HISS predicts that the (10-10) surface of SrPd2In [P63/mmc] (11.9 Å film) (remark: doubtful: it includes the strain energy of another functional's geometry) has a surface energy of 1.1 J/m^2.